* ordered HfTa0.5Nb0.5C2 (P4mm, tetragonal): DFT (PBEsol) (remark: doubtful: it includes the strain energy of another functional's geometry) energy relative to the P4/mmm order 7.929 meV/atom
* Re2MoO9 (I4/mmm, tetragonal), ordered I4/mmm structure with 67% unlike-atom pairs: r2SCAN meta-GGA (remark: doubtful: it includes the strain energy of another functional's geometry) energy relative to the P4/mmm order -6.584 meV/atom
* TiCrN2 (Imma): DFT-LDA (remark: doubtful: it includes the strain energy of another functional's geometry) energy relative to the P4/mmm order -2.456 meV/atom
* ZrNbN2 (R-3m, rhombohedral): r2SCAN meta-GGA (remark: doubtful) energy relative to the P4/mmm order -25.73 meV/atom
* ScGaN2 (Imma): SevenNet-l3i5 (machine-learned potential) energy relative to the P4/mmm order -17.19 meV/atom
* Zr3NbN4 (Imma, orthorhombic): optB88-vdW (remark: doubtful: it includes the strain energy of another functional's geometry) energy relative to the P4/mmm order 0.169 meV/atom
* ordered Sn0.75Ge0.25Se (I4/mmm, tetragonal): r2SCAN meta-GGA (remark: doubtful: the cells may differ in a second way, such as a distortion that only some of them made, so their differences needn't come from the stated change) energy relative to the P4/mmm order -1.234 meV/atom
* Sn3PbSeS3 (Pm-3m, cubic): SevenNet-l3i5 (machine-learned potential) energy relative to the P4/mmm order -7.820 meV/atom
* ordered LiBr0.5Cl0.5 (R-3m, rhombohedral): LAK (remark: doubtful: it includes the strain energy of another functional's geometry) energy relative to the P4/mmm order -4.765 meV/atom
* CoNi3Si8 (I4/mmm, tetragonal): SevenNet-l3i5 (machine-learned potential) energy relative to the P4/mmm order 4.563 meV/atom
* Pb4S3Se (I4/mmm): HSE06 hybrid DFT (remark: doubtful: it includes the strain energy of another functional's geometry) energy relative to the P4/mmm order 0.445 meV/atom
* ordered Mg0.25Cd0.25Zn0.5O (Imm2, orthorhombic): revPBE (remark: doubtful: it includes the strain energy of another functional's geometry) energy relative to the P4/mmm order -5.061 meV/atom
* Li2SrTaNbO7 (P4/nmm, tetragonal): DFT (PBE) (remark: doubtful: it includes the strain energy of another functional's geometry) energy relative to the P4/mmm order 0.025 meV/atom
* SnPbS2 (Imma, orthorhombic): HSEsol (remark: doubtful: it includes the strain energy of another functional's geometry) energy relative to the P4/mmm order 3.290 meV/atom
* Nb2CN (Fd-3m, cubic): SevenNet-0 (machine-learned potential) energy relative to the P4/mmm order -9.365 meV/atom
* TeSe (Cmcm, orthorhombic): PET-MAD-S 1.6 (machine-learned potential) energy relative to the P4/mmm order -20.76 meV/atom
* ordered Sc0.5Ga0.25Al0.25N (Imm2, orthorhombic): HSE06 hybrid DFT (remark: doubtful: it includes the strain energy of another functional's geometry) energy relative to the P4/mmm order -29.03 meV/atom
* ordered Sc0.5Al0.5N (R-3m, rhombohedral): DFT (PBE) (remark: doubtful: it includes the strain energy of another functional's geometry) energy relative to the P4/mmm order -102.5 meV/atom
* Cd3SnTe4 (I4/mmm, tetragonal): DFT (PBE) (remark: doubtful) energy relative to the P4/mmm order -8.067 meV/atom
* YScN2 (R-3m, rhombohedral): DFT (PBEsol) energy relative to the P4/mmm order -35.85 meV/atom
* TaNbC2 (R-3m): MACE-MPA-0 (machine-learned potential) energy relative to the P4/mmm order -1.888 meV/atom